DFT results

hexagonal Li3Sn4Zn2 (P63/mmc, No. 194) by HSE06+SOC -> intrinsic conductivity per unit relaxation time (σ/τ) at T = 300 K 190 ×10¹⁸ per Ω m s, intrinsic conductivity per unit relaxation time (σ/τ) at T = 600 K 190 ×10¹⁸ per Ω m s, intrinsic conductivity per unit relaxation time (σ/τ) at T = 900 K 190 ×10¹⁸ per Ω m s
orthorhombic Ag2Te (P212121, No. 19) by r2SCAN+SOC (remark: The undoped crystal's own electrons and holes change the coefficient by 10 μV/K or more up to 10²⁰ per cm³ at 300 K, up to 10²⁰ at 600 K and up to 10²⁰ at 900 K, and the second set's often at heavier doping and lower temperature too. Those values, of which some even have their sign reversed, hang on the overlap, and on giving electrons and holes the same relaxation time. r2SCAN can close a real gap. HSE06 gives these bands no gap) -> ratio of a-axis electrical conductivity to relaxation time at 300 K without doping 4.3 ×10¹⁸ per Ω m s, ratio of a-axis electrical conductivity to relaxation time at 600 K without doping 5.1 ×10¹⁸ per Ω m s, ratio of a-axis electrical conductivity to relaxation time at 900 K without doping 6.3 ×10¹⁸ per Ω m s, undoped electrical conductivity over relaxation time along the b axis at 300 K 6.6 ×10¹⁸ per Ω m s, undoped electrical conductivity over relaxation time along the b axis at 600 K 7.7 ×10¹⁸ per Ω m s, undoped electrical conductivity over relaxation time along the b axis at 900 K 9.6 ×10¹⁸ per Ω m s
monoclinic PtSe4Sn (P2/m, No. 10) by HSE06+SOC -> intrinsic conductivity per unit relaxation time (σ/τ) at T = 600 K 0.0027 ×10¹⁸ per Ω m s, intrinsic conductivity per unit relaxation time (σ/τ) at T = 900 K 0.077 ×10¹⁸ per Ω m s
SrCuScSeS2 (Cmcm) by r2SCAN+SOC (remark: The undoped crystal's own electrons and holes change the coefficient by 10 μV/K or more up to 10¹⁸ per cm³ at 900 K, and the second set's often at heavier doping and lower temperature too. Those values hang on the gap, and on giving electrons and holes the same relaxation time. r2SCAN usually makes a gap too narrow. HSE06 gives these bands a gap of 1.68 eV) -> intrinsic conductivity per unit relaxation time (σ/τ) at T = 600 K 0.00023 ×10¹⁸ per Ω m s, intrinsic conductivity per unit relaxation time (σ/τ) at T = 900 K 0.013 ×10¹⁸ per Ω m s